Simulation summary

| Crystal | Symmetry | System | Functional | Result |
|---|---|---|---|---|
| TiAgCu4 | F-43m | +1.5% shear strain between [001] and [110] | r²SCAN | mean distance to the nearest neighbour 2.534 Å; shortest distance from Ti to its first shell of neighbours 2.806 Å; longest distance from Ti to its first shell of neighbours 2.968 Å |
| BaSrPtBr | P21/m | in the BaSrPtI lattice | r²SCAN | mean distance to the nearest neighbour 3.211 Å; mean distance from the Br site to its 6 nearest neighbours 3.583 Å |
| aluminum sulfide (Al2S3) | Pbcn | in the Ga2S3 lattice | HSE | mean distance to the nearest neighbour 2.388 Å; mean distance from the Al site to its 6 nearest neighbours 2.467 Å |
| RbCdP | P63/mmc | in the KCdP lattice | r²SCAN | mean distance to the nearest neighbour 2.877 Å; mean distance from the Rb site to its 12 nearest neighbours 3.553 Å |
| Y3AsTe2 | P-3m1 | biaxially strained by +1.5% in the (0001) plane, cell otherwise fixed | r²SCAN | mean distance to the nearest neighbour 3.000 Å; shortest distance from As to its first shell of neighbours 2.902 Å; longest distance from As to its first shell of neighbours 2.902 Å |
| sodium zirconate (Na2ZrO3) | C2/c | in the Na2TiO3 lattice | r²SCAN | mean distance to the nearest neighbour 2.032 Å; mean distance from the Zr site to its 5 nearest neighbours 2.024 Å |
| Sc4As3Se | Cmmm | in the Sc4Sb3Se lattice | r²SCAN | mean distance to the nearest neighbour 2.859 Å; mean distance from the As site to its 6 nearest neighbours 2.872 Å |
| vanadium ditelluride (VTe2) | R3m | in the TaTe2 lattice | r2SCAN+rVV10 | mean distance to the nearest neighbour 2.730 Å; mean distance from the V site to its 6 nearest neighbours 2.730 Å |